Computed values

Q: What does PBE+D3 give for In₅P₄As (space group I-4, no. 82)?
A: The average electron effective mass is 0.03 m0.

Task: estimate the DFT-LDA result for Ag₂PbPI (space group P3m1, no. 156).
Answer: average electron effective mass 0.13 m0

Q: What does GLLB-SC give for Ga3AlN4 (space group Amm2) (at 1.5 GPa)?
A: The average electron effective mass is 0.22 m0.

Task: estimate the DFT (PBEsol) result for Mg₄SnN₄ (space group P-43m, no. 215).
Answer: average electron effective mass 0.13 m0